Calculated properties

H₃PO₄ attack on Si(OH)₃-OH in water with cleavage of the Si-O bond, 3 further explicit waters, etchant at 1 mol/L, associative path by ωB97M-V/SMD//B3LYP-D4 (remark: this method missed its lab check) => electronic energy of the product complex relative to the isolated reactants -51.5 kJ mol⁻¹
aqueous reaction Ti(OH)₃-NHTi(OH)₃ + Cl⁻ (Ti–N cleavage, cluster model of an oxidized Ti nitride surface), 3 further explicit waters, etchant at 1 mol/L, a path on which the metal first binds the new group by ωB97M-V/SMD//B3LYP-D4 (remark: this method missed its lab check; includes the metal's uptake of water; the metal may hold too few waters; forms with a further bridge, which can be much lower, were left out) => electronic energy of the product complex relative to the isolated reactants -139.3 kJ mol⁻¹